NaRhSe2 [R-3m], neutral Rh-on-Se antisite, 28-atom cell; AM05; M_tot per cell 1 μ_B; highest spin moment of any atom 0.608 μ_B
Cr2Ir [Fd-3m, cubic], Sb at the Cr position, 1/16 substitution; MS-B86bl; substitution energy 2.3 eV
BaMgBi2(100) surface [P4/nmm, tetragonal], t_film = 4.7 Å; GGA-PBEsol; mean nearest-neighbor separation 3.039 angstrom; film thickness measured between the outermost atomic centers 2.061 angstrom; minimum distance between any two atoms 2.861 angstrom
PdNiGe2 [P2_1/m, monoclinic], Ga at the Ge position (8-fold site), 6.25% Ga-doped; r²SCAN; density of states N(E) averaged over approximately EF ± 0.4 eV 0.305 states/eV per atom